Calculated properties

Q: What does r2SCAN molecular dynamics give for the recoil ejection of C from the surface of isolated graphene monolayer (initial kinetic energy 22.07 eV on the highest C atom (C-C bonds to the surface: 3), velocity 25° from the outward normal at a random open azimuth, 3.91 nm² cell, 0 K, one trajectory)?
A: The maximum attractive force on the departing C atom is 8.37 eV/Å, the upward displacement of the C atom at maximum force is 1.08 Å, the polar emission angle as the C comes clear of the surface is 22 deg, the lateral kinetic energy of the C atom as it clears the surface is 0.31 eV, the substrate kinetic energy as the carbon atom escapes from the surface is 2.51 eV and the maximum displacement magnitude among slab atoms when the C recoil has just cleared the surface is 0.85 Å.